First-principles data

When Fe6Pt4NiPd (space group I4/mmm) is calculated with r2SCAN meta-GGA, the crystal density is 13.15 g/cm^3, the ⟨d_NN⟩ is 2.645 Å, the lattice parameter a is 3.817 Å, the c-axis length is 22.20 Å, the avg. distance from Pd to its 12 NNs is 2.641 Å and the avg. distance from Ni to its 12 NNs is 2.641 Å.

When PtVGe (space group P21/m, No. 11) is calculated with PET-OMat-S (machine-learned potential), the atomic volume is 14.8 Å3/atom.

We ran PET-OMat-S (machine-learned potential) on HgPbS2 (space group Cm) (remark: without LO-TO splitting) and found that its top zone-centre optical mode is 256 cm^-1.

We ran DFT (PBEsol) on Sr4Po3S (space group Pm-3m, No. 221) and found that its CBM effective mass is 0.33 m_e.

We ran HSE06 hybrid DFT on PtHfSi (space group F-43m, No. 216) (at 5 gigapascals) and found that its calculated direct band gap is 2.762 eV.

When Ga2Zr (space group P6/mmm, No. 191) is calculated with r2SCAN meta-GGA, the electronic density of states near the Fermi level (within about 0.2 eV) is 0.166 states/eV per atom and the ⟨v_F⟩ is 4.901 10⁵ m/s.

When Co2MoTi3 (space group Fmm2, No. 42) is calculated with rSCAN (remark: doubtful: it includes the strain energy of another functional's geometry), the heat of formation is -0.16 eV/atom.

When copper(II) metavanadate (space group P-1, No. 2) (uniaxial strain ∥ [001]: +0.5%) is calculated with r²SCAN+rVV10, the net magnetization is 0.11 μB per atom.

When Pd10ZnIn (space group C2/m) is calculated with r2SCAN meta-GGA, the crystal density is 11.39 g/cm^3, the ⟨d_NN⟩ is 2.738 Å, the lattice parameter a is 9.193 Å, the lattice constant b is 8.320 Å, the c-axis length is 4.817 Å and the conventional unit-cell parameter β is 99.94 degrees.

When CsTaO3 (space group Pm-3m) is calculated with DFT (PBEsol) (remark: without LO-TO splitting), the top zone-centre optical mode is 422 cm^-1.

When HfSi3O8 (space group Immm) is calculated with DFT (PBEsol) (remark: doubtful: the cell and its end members may not have kept one structure), the SiO2–HfO2 mixing energy (P42/mnm endmembers as reference) is 156.5 meV/atom.

We ran r2SCAN meta-GGA on Sn2AgNi2 (space group P3m1, No. 156) and found that its intrinsic resistivity at 300 K is 10.3 micro-ohm cm.

We ran PET-MAD-S 1.6 (machine-learned potential) on Al3RhIr2Zr3 (space group P-62m, No. 189) and found that its VRH shear modulus G is 48.92 GPa, its modulus of elasticity (Hill average) is 132.3 GPa, its elastic constant C11 is 244.8 GPa, its elastic constant C12 is 92.52 GPa, its elastic constant C13 is 145.4 GPa and its elastic constant C33 is 143.1 GPa.

We ran WC on InZnAsSe (space group R3m, No. 160) (biaxial ε_∥ = -1%, (0001) plane) (remark: doubtful: the result may owe much to the strain of another method's geometry) and found that its calculated E_gap is 0.00 eV.

When wurtzite cadmium(II) selenide (space group P63mc, No. 186) (under biaxial strain of +2% in the (10-10) plane, other dimensions fixed) is calculated with HSE06 hybrid DFT (remark: without LO-TO splitting), the top zone-centre optical mode is 171 cm^-1.

When VCsOCl4 (space group C2, No. 5) is calculated with r2SCAN meta-GGA, the mean clamped-ion dielectric constant is 3.073 and the polarization-averaged long-wavelength refractive index is 1.753.